Calculations on the (110) surface of HgZnTe2 (I-42d) (t_film = 6.7 Å) with HSE12s (remark: doubtful: it includes the strain energy of another functional's geometry) yield a surface energy of 0.23 J/m2.
With MS-PBEl, we obtain for Bi at the Te position (Bi_Te) in Sc2Se2Te (Immm) (sublattice concentration 1/9) (remark: doubtful: it includes the strain energy of another functional's geometry) a substitution energy of 2.12 eV.
Calculations on Sc3CuZn3Si2 (P-62m) with PET-OMat-S (machine-learned potential) yield a lowest optical phonon at the zone centre (negative if imaginary) of 125.2 cm⁻¹.
With PBEsol, we obtain for P substituting for Ge (site 1 of 2) in Si4CGe3 (P-4m2) (1 in 12) a substitution energy of -0.50 eV.